First-principles data

A substitutional Ga impurity at the Ge site (GaGe) (site 2 of 3) in ZrNi$_6$Ge$_6$ in P-31m, trigonal (1 in 18) was studied in SOGGA (remark: doubtful: it includes the strain energy of another functional's geometry), where its substitution energy equals -0.18 eV.
Within DFT (PBEsol), RbMnVBr$_6$ in P312, trigonal is found to have a density of states within about 0.4 eV of the Fermi level of 0.485 states/eV per atom, a spin polarisation near the Fermi level of 100 % and a largest spin moment on one atom of 4.375 μB.
the (11-20) Ba$_2$AuCuAs$_2$ surface in P-6m2, hexagonal (8.8 Å film) was studied in HSE06 hybrid DFT, where its ionization energy equals 3.52 eV.
the (001) ScNi$_4$As$_2$ surface in P4$_2$/mnm, tetragonal (9.3 Å film) was studied in r2SCAN+SOC (remark: doubtful: it includes the strain energy of another functional's geometry), where its surface energy equals 1.72 J/m2.
Within HISS, a sheet of LuSbI6 in C2 (3 layers) is found to have a calculated band gap of 3.48 eV.
Within DFT-LDA, a substitutional O impurity at the N site (ON) (site 3 of 8) in InGa$_4$Al$_3$N$_8$ in Pm, monoclinic (1 in 16) (remark: doubtful: it includes the strain energy of another functional's geometry) is found to have a substitution energy of -0.50 eV.
Within r2SCAN meta-GGA, a substitutional Ti impurity at the Mg site ($\mathrm{Ti_{Mg}}$) (site 2 of 2) in Mg$_3$V$_2$O$_8$ in Cmce, orthorhombic (1 in 6) is found to have a net spin moment of the cell of 2 μB and a largest spin moment on one atom of 0.627 μB.
MgScIr2Ga2 in P-3m1 was studied in r2SCAN meta-GGA, where its density of states within about 0.2 eV of the Fermi level equals 0.241 states/eV per atom.
Within rVV10, a sheet of CuSe2Cl in P21/c (5 layers) is found to have a cleavage energy of 0.38 J/m2.
Within HSE06 hybrid DFT, a neutral Sc vacancy (VSc) in ScTaCr$_4$ in F-43m, cubic (24-atom cell, from the pure elements) (remark: doubtful: it includes the strain energy of another functional's geometry) is found to have a formation energy of 5.81 eV.
Within DFT (PBEsol), a substitutional Zr impurity at the Ti site (ZrTi) (site 1 of 2) in Ti$_4$BiN$_2$S in P-6m2, hexagonal (1 in 16) is found to have a substitution energy of 0.07 eV.
Bi$_3$Sb$_2$S in C2/m, monoclinic was studied in SOGGA, where its volume equals 28.5 Å³/atom.
Within HSE06 hybrid DFT, the (11-20) Ga$_4$AlN$_2$As$_3$ surface in R3m, rhombohedral (5.5 Å film) is found to have an electron affinity of 4.18 eV.
A 2D sheet of SnPt$_2$Se$_6$ in P-31m, trigonal (2 layers) was studied in rev-vdW-DF2, where its mean electron effective mass equals 1.11 m_e.
the (10-10) Cs$_2$PbF$_6$ surface in P-3m1, trigonal (11.1 Å film) was studied in HISS+SOC (remark: doubtful: it includes the strain energy of another functional's geometry), where its surface energy equals 0.14 J/m2.
Within HSE06+D3(BJ), TiMo$_3$S$_2$Se$_6$ in Cm, monoclinic is found to have a density of states within about 0.4 eV of the Fermi level of 0.171 states/eV per atom.
The (100) surface of ZrTa2N in P4/nmm (9.9 Å film) was studied in BEEF-vdW, where its density of states within about 0.2 eV of the Fermi level equals 0.711 states/eV per atom.
A neutral Co-on-Fe antisite in Fe2Co in I4/mmm (27-atom cell, Co-rich) was studied in SevenNet-0 (machine-learned potential) (remark: doubtful: it relaxed to a cell whose proportions differ from the given one's by over 8%), where its formation energy equals 0.03 eV.
Within r2SCAN meta-GGA, a neutral C interstitial ($\mathrm{C_{i}}$) in ScHfZr$_2$N$_4$ in P2/m, monoclinic (32-atom cell) is found to have a largest shift of a host atom of 1.393 Å.
Within HSE06 hybrid DFT, TiV2Mn in Immm is found to have a density of states within about 0.4 eV of the Fermi level of 0.754 states/eV per atom.
A substitutional Te impurity at the Sb site (TeSb) in CsSnSb in P6$_3$mc, hexagonal (1 in 8) was studied in HSE06 hybrid DFT (remark: doubtful), where its net spin moment of the cell equals 0.000 μB and its largest spin moment on one atom equals 0.000 μB.
Within HSE06+D3(BJ), a substitutional C impurity at the In site (CIn) (site 2 of 2) in In$_2$Te$_5$ in P1, triclinic (1 in 8) (remark: doubtful) is found to have a net spin moment of the cell of 0.000 μB and a largest spin moment on one atom of 0.000 μB.
Within r2SCAN meta-GGA, Sc$_3$MnN in R-3c, rhombohedral is found to have a density of states within about 0.4 eV of the Fermi level of 0.702 states/eV per atom, a spin polarisation near the Fermi level of -30.70 % and a largest spin moment on one atom of 4.216 μB.
A neutral Nb vacancy (VNb) in Zr$_2$Nb in P4/nmm, tetragonal (24-atom cell) was studied in DFT (PBEsol), where its density of states within about 0.4 eV of the Fermi level equals 1.389 states/eV per atom.
Within SevenNet-0 (machine-learned potential), a substitutional Al impurity at the Ga site (AlGa) (site 4 of 4) in Ga$_6$AsSb$_5$ in R3, rhombohedral (1 in 12) is found to have a substitution energy of -0.12 eV.
Ca$_3$La$_2$ in R-3m, rhombohedral was studied in r2SCAN meta-GGA, where its lattice constant a equals 3.842 Å, its lattice constant c equals 48.00 Å, its density equals 3.231 g/cm³, its mean distance to the nearest neighbour equals 3.769 Å and its shortest distance between two atoms equals 3.660 Å.
OsFeP2 in Pmc21 was studied in SevenNet-0 (machine-learned potential) (remark: doubtful: it relaxed to a cell whose proportions differ from the given one's by over 8%), where its formation energy equals -0.50 eV/atom.
Within rVV10, a 2D sheet of PdNb$_2$S$_4$Se$_2$ in C2/m, monoclinic (2 layers) is found to have a density of states within about 0.2 eV of the Fermi level of 0.174 states/eV per atom.
the (100) TiCoPtGa surface in I-4m2, tetragonal (9.6 Å film) was studied in SCAN+rVV10, where its density of states within about 0.2 eV of the Fermi level equals 0.649 states/eV per atom.
A substitutional Mg impurity at the Bi site (MgBi) in BaAu$_2$Bi$_4$ in P4$_2$/mnm, tetragonal (6.25% Mg) was studied in DFT (PBEsol), where its density of states within about 0.4 eV of the Fermi level equals 0.418 states/eV per atom.
A thin (100)-oriented layer of Mg$_2$Ir$_3$Zn$_6$ (about 9 Å thick (on the ordered crystal's own axes), with Ca for the outermost Mg) was studied in DFT (PBEsol), where its work function equals 3.20 eV.
Within optB88-vdW, HfCu$_2$ in P6/mmm, hexagonal is found to have a density of states within about 0.4 eV of the Fermi level of 0.543 states/eV per atom.